With rev-vdW-DF2, we obtain for bond cleavage in HCOOH* to yield HCOO* and H* on Ru(0001) with an acetylacetonate adlayer of 2.5 ligands nm⁻² (1.59 nm² cell, acac: acetylacetonate) (remark: this method missed its lab check on clean surfaces' barriers; the clean surface's cell may differ in width) a transition-state energy relative to that on the clean surface, both referenced to the gas phase of 0.19 eV. Calculations on Si-terminated hexagonal MoSi₂(10-11) slab with P in a subsurface interstitial position (P coverage of 1.4 atoms/nm², most favorable site at most 2.15 Å beneath the surface) with rev-vdW-DF2 (remark: a host atom moved far off its site; metastable, as a structure with a displaced host atom lies over 1 eV lower) yield a lowest of the three vibrational frequencies of P (host atoms fixed) of 262 1/cm, an intermediate frequency among the three frozen-host vibrational modes of the phosphorus atom of 322 1/cm and a vibrational wavenumber of P in the frozen host (highest of its three modes) of 475 1/cm.